Crystal	Space group	Method	DOS within ~0.4 eV of E$_F$ [states/eV per atom]
Ba2Ti6O13	C2/m	HSEsol	0.089